crystal, system, theory, remark, result
dissociation of adsorbed NH3 into adsorbed NH2 and H on C-precovered Mo(321) (9.0 C atoms per nm²), in-plane cell area 1.11 nm², RPBE//rev-vdW-DF2, the surface itself rearranges; the search may have missed a lower arrangement of the layer; may include a further rebuilding of the surface, "activation barrier from the adsorbed reactant 1.14 eV; energy of the transition state less that on the clean surface, both relative to the gas 0.27 eV"
the reaction CH3CCHC(CH2)O* → CH3CCHCCH2* + O* on Co/Si-terminated CoSi(100), -, RPBE//rev-vdW-DF2, -, activation barrier from the adsorbed reactant 1.15 eV
"transfer of one hydrogen atom from SiH3N(CH3)2* to the surface, leaving SiH2N(CH3)2*, on Ni/Si-terminated NiSi(111) with Si preadsorbed at an areal density of 2.6 nm⁻²", in-plane cell area 1.16 nm², r²SCAN+rVV10//rev-vdW-DF2, the same calculation in rev-vdW-DF2 missed its lab check on clean surfaces' barriers; the saddle is mainly another motion than the bond's breaking, activation barrier from the adsorbed reactant 0.38 eV; energy of the transition state relative to the gas-phase reactant -0.63 eV
Mo(NH3)F3* → Mo(NH3)F2* + F* on the Mo/N-terminated β-Mo2N(001) surface, -, RPBE//rev-vdW-DF2, -, activation barrier from the adsorbed reactant 0.31 eV